Computed values

amorphous SiO$_{2}$ with a methylated surface, used as a model of SiOCH, having 2.8 Si-CH$_{3}$ and 1.4 OH per square nanometer, reaction [CHO2]* + Ru(EtCp)2 → EtCp* + [CHO2]Ru(EtCp) (Ru(EtCp)2 = bis(ethylcyclopentadienyl)ruthenium) at a full inhibitor layer of HCOOH (bound by HCOOH + OH* → CHO2* + H2O; 1.4 per nm²), less one molecule per cell,, 1.45 nm² cell, gas at 10 Pa by transition-state theory on r2SCAN+rVV10 (remark: not checked against measurements; from a constrained structure, not a true saddle; one patch of a glass that a learned potential made; the slab may have a lower form; with estimated vibrations) => log₁₀ of the Arrhenius prefactor for the surface reaction starting from the adsorbed state, in s⁻¹, at 250 °C 13.2, lg(k/s⁻¹) for the reaction starting from the adsorbed state, 250 °C -20.2
pristine W(110), reaction [C2H6N]* + Hf(OiPr)4 → OiPr* + [C2H6N]Hf(OiPr)3 (Hf(OiPr)4 = tetraisopropoxohafnium) at a full inhibitor layer of bis(dimethylamino)dimethylsilane (bound by SiMe2(NMe2)2 → SiC4H12N* + C2H6N*; 1.3 per nm²), 1.48 nm² cell, gas at 10 Pa by transition-state theory on r2SCAN+rVV10 (remark: not checked against measurements; from a constrained structure, not a true saddle; with estimated vibrations) => log₁₀ of the Arrhenius prefactor for the surface reaction starting from the adsorbed state, in s⁻¹, at 250 °C 10.3, lg(k/s⁻¹) for the reaction starting from the adsorbed state, 250 °C -7.4
amorphous Si$_{3}$N$_{4}$ film surface with NH$_{2}$ and NH site densities of 4.3 and 4.3 nm⁻², respectively, reaction [C2F3O2]* + HfCl4 → Cl* + [C2F3O2]HfCl3 at a full inhibitor layer of CF3COOH (bound by CF3COOH + NH2* → C2O2F3* + NH3; 3.4 per nm²), less one molecule per cell,, 1.16 nm² cell, gas at 10 Pa by transition-state theory on r2SCAN+rVV10 (remark: not checked against measurements; its edge-sharing tetrahedra may be unusually reactive; one patch of a glass that a learned potential made; the slab has a lower form; with estimated vibrations) => log₁₀ of the Arrhenius prefactor for the surface reaction starting from the adsorbed state, in s⁻¹, at 250 °C 13.1, lg(k/s⁻¹) for the reaction starting from the adsorbed state, 250 °C -6.6
bare Ru(0001), reaction Al(iBu)3 → C12H26Al* + H* (by C-H scission; Al(iBu)3 = triisobutylaluminium), 1.57 nm² cell, gas at 10 Pa by transition-state theory on r2SCAN+rVV10 (remark: this method missed its lab check on sticking probabilities; a lower path may exist; with estimated vibrations) => log₁₀ of the Arrhenius prefactor for the surface reaction starting from the adsorbed state, in s⁻¹, at 250 °C 13.8, lg(k/s⁻¹) for the reaction starting from the adsorbed state, 250 °C 9.8
pristine (100) surface of TiN, reaction RuCp2 → C10H9Ru* + H* (by C-H scission, on the surface's metal atoms; RuCp2 = bis(cyclopentadienyl)ruthenium) at a full inhibitor layer of pyridine (bound by pyridine → C5H4N* + ½ H2; 4.5 per nm²), 1.78 nm² cell, gas at 10 Pa by transition-state theory on r2SCAN+rVV10 (remark: not checked against measurements; from a constrained structure, not a true saddle; other bonds change too; with estimated vibrations) => log₁₀ of the Arrhenius prefactor for the surface reaction starting from the adsorbed state, in s⁻¹, at 250 °C 12.8, lg(k/s⁻¹) for the reaction starting from the adsorbed state, 250 °C -31.5
a-HfO$_{2}$ with an OH site density of 6.7 sites/nm², reaction O-H* + HfCl4 → O-HfCl3* + HCl at a full inhibitor layer of butylphosphonic acid (bound by BuPO3H2 + OH* → PC4H10O3* + H2O; 3.3 per nm²), 1.19 nm² cell, gas at 10 Pa by transition-state theory on r2SCAN+rVV10 (remark: not checked against measurements; one patch of a glass that a learned potential made; the top may be a constrained point on the way into the layer; with estimated vibrations) => log₁₀ of the Arrhenius prefactor for the surface reaction starting from the adsorbed state, in s⁻¹, at 250 °C 12.4, lg(k/s⁻¹) for the reaction starting from the adsorbed state, 250 °C 3.6